DFT results

1. interstitial N at the Σ3 (111)[1-10] symmetric tilt grain boundary in bcc Mo, one N atom per 0.17 nm² of boundary, pulled along its normal at 0 K with the lateral lattice held, 30-site bicrystal 4.5 Å across at its narrowest with boundaries 14 Å apart, strain counted from the clean bicrystal's length, tension positive: r2SCAN meta-GGA (remark: not fully relaxed; a rearranged structure's, as it has already given way in part) normal stress at 19.5% strain 21.8 GPa, normal stress at 21% strain 22.6 GPa
2. clean monoclinic ZrO₂(-111), ordered monolayer of the thiol C12H10S (R-SH → RS* + H*, R = biphenyl-4-yl, H* on a surface anion), molecules packed at 4.51 per nm², 2 to a cell: r²SCAN+rVV10 on rev-vdW-DF2 geometries (remark: not checked against measurements; protons moved, so the layer isn't quite the equation's product) energy of reaction per attached molecule starting from the unfunctionalised substrate and the gas (negative if downhill) -1.77 eV
3. Pca21-phase ZrO₂ doped with 3.12% Gd and 3.12% Sc (cation-site basis) and containing 1.56% compensating O vacancies (O-site basis), no applied stress, Zr₃₀GdScO₆₃ quasirandom supercell (one configuration), homogeneous reversal via polar-spacer layer interchange: r2SCAN meta-GGA (remark: not checked against measurements) transition-state energy for polarization switching, relative to the initial polar state 35.5 meV per formula unit, relative energy of the reversed state (initial state = 0, dopants not redistributed) 18.5 meV per formula unit, P_sp (half the switching charge along c) 46.4 μC/cm²
4. amorphous In-Ga oxide (In:Ga = 1:5), In atom (neighbours O at 2.06, 2.08, 2.10 and 2.27 Å; nearest metal Ga at 3.02 Å; 1.94 Å from the defect) at an O vacancy (charge +1; the missing O was bonded to 1 In and 2 Ga; nearest metals Ga at 1.7 Å, In at 1.9 Å, Ga at 2.3 Å, Ga at 3.2 Å and Ga at 3.4 Å): HSE06 on r²SCAN geometries (remark: not checked against measurements; a learned potential made the glass; this method's Ga and In couplings were 30 to 70% too small in two measured radicals; the isotropic part lacks core polarization; this form is never the stable one in HSE06) isotropic ¹¹⁵In HFCC 1208 MHz, principal ¹¹⁵In hyperfine coupling constant of least magnitude 1152 MHz, ¹¹⁵In A-tensor principal value (middle by absolute value) 1162 MHz, ¹¹⁵In HFCC (largest-magnitude principal component) 1309 MHz
5. interstitial C near the SiO₂/4H-SiC interfaces on both polar faces, 0.6 Å into the amorphous SiO2 from interface 2, the C face, (000-1), of 4H-SiC against SiO2, bonded to 1 C + 2 O at charge +2, bonded to 1 C + 1 H + 1 O + 1 Si at charge -2: TASK (remark: one site in one model; shallow levels aren't counted; includes a wider rearrangement of the stack) favored charge state with the Fermi energy at the 4H-SiC VBM 2 e, lowest-formation-energy charge state at the 4H-SiC conduction band minimum 0.00 e
6. 4H-carborundum in P6₃mc, #186, nitrogen interstitial defect, polytype 4H, total charge Q = -1: r2SCAN meta-GGA (remark: such values missed their lab check; the frozen core may make Si's shifts 10 to 20% too large) initial-state chemical shift of the silicon 2p binding energy for one atom 3.3 Å from the centre of the defect, referenced to the perfect lattice -0.21 eV, initial-state chemical shift of the silicon 2p binding energy for one atom 3.6 Å from the centre of the defect, referenced to the perfect lattice -0.62 eV
7. hexagonal SiC (4H, P6₃mc) containing 7.6×10²⁰ Ge atoms/cm³ in place of 1.56% of the Si atoms, periodically repeated neutral dopants, h site coordinated by 4 C, r2SCAN lattice constants of the pristine host, site symmetry 3m, no SOC: r2SCAN meta-GGA (remark: the same calculation in HSE06 missed its lab check; another form is close in energy, and other methods may prefer it) calculated doping-induced band gap change between the host-like band edges 0.006 eV
8. reaction ScCp2Cl* + Al(N(CH3)2)2* → ScCp2* + Al(N(CH3)2)2Cl* on Al/Sc-terminated Al3Sc(111): harmonic transition-state theory on r²SCAN+rVV10//rev-vdW-DF2 (remark: the same calculation in rev-vdW-DF2 missed its lab check on barriers) base-10 logarithm of the per-site forward rate constant in s⁻¹ at 200 °C and unit coverages 6.4, base-10 logarithm of the per-site forward rate constant in s⁻¹ at 300 °C and unit coverages 7.3, base-10 logarithm of the per-site forward rate constant in s⁻¹ at 400 °C and unit coverages 8.0, base-10 logarithm of the per-site reverse rate constant in s⁻¹ at 300 °C and unit coverages 8.3
9. one Cl atom replacing one O atom in a-Ga₂O₃, O site, d(Ga–O) = 1.86, 1.86, 1.91 Å in the defect-free cell, E_F = E_CBM, chemical potentials from ½Cl₂ and ½O₂: HISS (remark: a learned potential made the glass; not checked against measurements; one site in one model) formation energy of the defect in the +1 charge state 4.38 eV
10. orthorhombic ZrSi (zirconium monosilicide) in Cmcm, #63, Zr-rich by 0.2 at.%: PBEsol + dilute-defect thermodynamics (remark: the same calculation in r2SCAN missed its lab check on diffusion in compounds; a lower path may exist) effective activation energy for diffusion via Si vacancies along the b axis at 300 °C (formation + migration) 5.64 eV, effective activation energy for diffusion via Zr vacancies along the b axis at 300 °C (formation + migration) 9.20 eV, effective activation energy for diffusion along b via the Si antisite-vacancy pair at 300 °C (formation + migration) 14.35 eV, effective activation energy for diffusion along b via the Zr antisite-vacancy pair at 300 °C (formation + migration) 4.50 eV, total effective activation energy along b for diffusion by vacancy pairs (divacancies) at 300 °C, formation plus migration 7.17 eV, effective activation energy for diffusion via Si interstitials along the b axis at 300 °C (formation + migration) 9.03 eV
11. amorphous indium gallium zinc oxide with an atomic ratio of In:Ga:Zn = 5:1:3, O atom (bonded to 4 In; 2.37 Å from the defect) at interstitial H (charge +1; as a hydroxyl; nearest metals Zn at 2.4 Å, In at 2.5 Å, In at 2.8 Å, In at 3.0 Å and In at 3.1 Å): r2SCAN meta-GGA (remark: such values missed their lab check; a learned potential made the glass) C_Q(¹⁷O) -2.42 MHz, quadrupolar asymmetry 0.72
12. the gas-phase dissociation SnH2(thf)⁺ (in loosely held pieces) → SnH2 + THF⁺, thf: tetrahydrofuran: ωB97M-V//ωB97X-D3(BJ) (remark: not checked against measurements) dissociation energy at 0 K 3.25 eV
13. glassy InGaZnO₄, O atom (bonded to 3 In; 2.92 Å from the defect) at interstitial H (charge +1; as a hydroxyl; nearest metals Ga at 2.5 Å, In at 2.7 Å, In at 2.8 Å, Ga at 3.1 Å and In at 3.1 Å): HSE06 on r²SCAN geometries (remark: such values missed their lab check; a learned potential made the glass) C_Q(¹⁷O) 5.66 MHz
14. cubic dysprosium(III) oxide, nitrogen interstitial defect: r²SCAN with HSE06 band edges (remark: a lower state may be missing) ZPL energy for hole capture by the -1 charge state 2.91 eV, d_FC (hole capture, initial charge state -1) 1.19 eV, average phonon energy for hole capture in charge state -1 66 meV, lower-bound estimate of the Huang–Rhys parameter S for hole trapping in charge state -1 18.2, crossing-point barrier for nonradiative multiphonon hole capture by the center in charge state -1 0.62 eV, FWHM at 300 K of the luminescence from hole capture by a centre of charge -1 0.71 eV
15. wurtzite AlN in P63mc, P on N's site, in its lowest form at each charge: HSE06 hybrid DFT (remark: not checked against measurements) lowest eigenvalue of the elastic dipole tensor in charge state 0 (positive for lattice expansion) 19.6 eV, intermediate principal elastic dipole component, charge 0 (sign convention: positive = expansive) 20.5 eV, elastic dipole tensor, max. principal value (q = 0, > 0 for expansion) 20.5 eV
16. amorphous indium gallium zinc oxide with an atomic ratio of In:Ga:Zn = 5:1:6, O atom (bonded to 4 In; 3.90 Å from the defect) at interstitial H (charge -1; as a hydroxyl; nearest metals In at 2.6 Å, In at 2.7 Å, In at 2.7 Å, Zn at 2.8 Å and Ga at 2.9 Å): LAK on r²SCAN geometries (remark: such values missed their lab check; a learned potential made the glass; metals trap two of the electrons, and in HSE06 such forms are almost never as stable as charge +1; includes a lasting rearrangement of the glass) C_Q(¹⁷O) -1.65 MHz
17. amorphous indium gallium zinc oxide with an atomic ratio of In:Ga:Zn = 1:1:2, O atom (bonded to 1 In and 2 Ga; 2.93 Å from the defect) at an O vacancy (charge +2; the missing O was bonded to 1 Ga and 2 Zn; nearest metals Zn at 2.4 Å, Zn at 2.5 Å, Ga at 3.0 Å, Zn at 3.6 Å and Zn at 3.6 Å): r2SCAN meta-GGA (remark: such values missed their lab check; a learned potential made the glass) C_Q(¹⁷O) 4.67 MHz, quadrupolar asymmetry 0.88
18. gaseous BH2N(C(CH3)(NCH3))(CH3), 10 Pa in N₂ carrier gas at 100 Pa: unimolecular rate theory on ωB97M-V//PBE0-D3(BJ) (remark: this method missed its lab check on main-group rates; faster routes may be missing) upper bound on the total one-step unimolecular decomposition rate constant, as log10(k/s⁻¹), at 100 °C -19.2, upper bound on the total one-step unimolecular decomposition rate constant, as log10(k/s⁻¹), at 200 °C -11.3, upper bound on the total one-step unimolecular decomposition rate constant, as log10(k/s⁻¹), at 300 °C -6.2, upper bound on the total one-step unimolecular decomposition rate constant, as log10(k/s⁻¹), at 400 °C -2.6, temperature at which the maximum estimate of the total one-step unimolecular dissociation rate reaches 0.01 s⁻¹ 420 °C
19. tetragonal NbP (niobium monophosphide) in I4₁md, #109, freestanding [100]-oriented nanowire, 0.61 nm in diameter,, 6 atoms/cell, cell formula Nb₃P₃: r2SCAN meta-GGA average change in bond distances from the unrelaxed bulk cut to the optimized geometry -0.5 %, largest center-to-center distance between atoms across the nanowire 3.7 Å
20. intact O₂ molecule in the interstitial space of amorphous In–Ga–Zn oxide (In/Ga/Zn = 1/3/6), void-adjacent site where it sits as triplet O₂ in charge state 0, neither O bonded to a metal: r2SCAN meta-GGA (remark: a learned potential made the glass; not checked against measurements, and a related check on crystals missed; one site in one model; includes a lasting rearrangement of the glass) U_eff -0.51 eV
21. gaseous SF4Cl, name: chlorotetrafluorosulfur: binary-encounter-Bethe (BEB) theory on Hartree-Fock orbitals with an ωB97M-V threshold (remark: not checked against measurements) total EI cross section (12 eV) 0.0489 Å², total EI cross section (15 eV) 0.375 Å², total EI cross section (20 eV) 1.42 Å², total EI cross section (30 eV) 4.02 Å², total EI cross section (50 eV) 7.07 Å², total EI cross section (70 eV) 8.30 Å²
22. clean W(110), reaction [C2H3O2]* + Mo(cht)(CO)3 → [C2H3O2]Mo(cht)(CO)2* + CO (Mo(cht)(CO)3 = tricarbonyl(cycloheptatriene)molybdenum) at a full inhibitor layer of acetic acid (bound by AcOH → C2H3O2* + ½ H2; 7.4 per nm²), 1.48 nm² of surface per supercell: r²SCAN+rVV10 (remark: an unconfirmed saddle) r‡(Mo–O) for the reacting atoms 2.41 Å, r‡(Mo–C) for the reacting atoms 2.72 Å
23. antiparallel bilayer of MgCl2 on H-MoTe2 in AbA CbA stacking, stacking listed bottom to top, anions in uppercase, layers strained to a common in-plane lattice constant: optB86b-vdW (remark: not checked against measurements) electrostatic potential difference (vacuum above minus vacuum below) 187.7 mV, interlayer shear mode of rigid layers 14.3 cm^-1, rigid-layer breathing mode frequency 33.3 cm^-1
24. reaction Al(Me-amd)(C2H5)* → Al(Me-amd)* + C2H5* on Al-terminated θ-CuAl2(001), Me-amd: N,N'-dimethylacetamidinate: r²SCAN+rVV10//rev-vdW-DF2 (remark: the same calculation in rev-vdW-DF2 missed its lab check) activation energy (E_a) relative to the adsorbed reactant state 0.57 eV